Simulation summary

formula & symmetry & case & theory & result \\
\hline
Mn2TiSe6 & P-3m1 & at 4 GPa & DFT (LDA) & mean density of states in a window of roughly ±0.2 eV centred on E_F 0.532 states/eV per atom; near-E_F spin polarization -35.07 %; maximum site-projected spin moment 2.905 μ_B \\
PbTiBa2O6 & P4/mmm & - & DFT (LDA) & ΔH_f -2.8 eV/atom \\